Simulation summary

Q: What does rev-vdW-DF2 give for solid Cr(C8H12BN)(CO)3 (C8H12BN has SMILES C1=CB2CCCCN2C=C1) (molecular crystal, space group P21/c, 4 formula units per primitive cell)?
A: The shortest intermolecular d(Cr···O) is 4.26 Å.